First-principles data

r²SCAN+U gives K2CoF5 (space group Pmmm) a mean Bader charge on potassium atoms of 0.91 e, a mean Bader charge on cobalt atoms of 1.96 e and a mean Bader charge on fluorine atoms of -0.76 e.

r²SCAN+U predicts that MnCrGeO6 (space group P4_2nm) has a mean Bader charge on manganese atoms of 2.07 e, a mean Bader charge on chromium atoms of 2.13 e, a mean Bader charge on germanium atoms of 2.58 e and a mean Bader charge on oxygen atoms of -1.13 e.

r²SCAN+U gives RbZnMoF6 (space group Imma) a mean Bader charge on rubidium atoms of 0.94 e, a mean Bader charge on zinc atoms of 1.53 e, a mean Bader charge on molybdenum atoms of 2.17 e and a mean Bader charge on fluorine atoms of -0.77 e.

r²SCAN+rVV10 gives SrZr4Se8 (space group R-3m) a mean Bader charge on strontium atoms of 1.52 e, a mean Bader charge on zirconium atoms of 1.93 e and a mean Bader charge on selenium atoms of -1.16 e.

DFT (r2SCAN) predicts that TiTaCAs (space group P-6m2) has a mean Bader charge on titanium atoms of 1.59 e, a mean Bader charge on tantalum atoms of 1.62 e, a mean Bader charge on carbon atoms of -2.00 e and a mean Bader charge on arsenic atoms of -1.21 e.

r²SCAN+rVV10 gives FrCuCl6 (space group P-1) a mean Bader charge on francium atoms of 0.90 e, a mean Bader charge on copper atoms of 1.00 e and a mean Bader charge on chlorine atoms of -0.32 e.

DFT (r2SCAN) gives Na3Ca2TaO6 (space group C2/m) a mean Bader charge on sodium atoms of 0.87 e, a mean Bader charge on calcium atoms of 1.54 e, a mean Bader charge on tantalum atoms of 2.94 e and a mean Bader charge on oxygen atoms of -1.44 e.

r²SCAN+rVV10 predicts that C8H10CuN4O6 (space group P-1) has a mean Bader charge on copper atoms of 1.21 e, a mean Bader charge on carbon atoms of 0.92 e, a mean Bader charge on oxygen atoms of -1.24 e, a mean Bader charge on nitrogen atoms of -1.31 e and a mean Bader charge on hydrogen atoms of 0.41 e.

DFT (r2SCAN) gives KGd2CuMo4O16 (space group C2/c) a mean Bader charge on potassium atoms of 0.90 e, a mean Bader charge on gadolinium atoms of 2.27 e, a mean Bader charge on copper atoms of 0.98 e, a mean Bader charge on molybdenum atoms of 2.73 e and a mean Bader charge on oxygen atoms of -1.08 e.

DFT (r2SCAN) predicts that SrZn(SO4)2 (space group R-3) has a mean Bader charge on strontium atoms of 1.73 e, a mean Bader charge on zinc atoms of 1.50 e, a mean Bader charge on sulfur atoms of 4.07 e and a mean Bader charge on oxygen atoms of -1.42 e.

r²SCAN+rVV10 predicts that C13H16N4PtS4 (space group P-1) has a mean Bader charge on nitrogen atoms of -1.26 e, a mean Bader charge on hydrogen atoms of 0.05 e, a mean Bader charge on platinum atoms of 0.28 e, a mean Bader charge on carbon atoms of 0.29 e and a mean Bader charge on sulfur atoms of 0.03 e.

DFT (r2SCAN) predicts that Pd12AgAl3 (space group P4/mmm) has a mean Bader charge on palladium atoms of -0.46 e, a mean Bader charge on silver atoms of 0.16 e and a mean Bader charge on aluminum atoms of 1.77 e.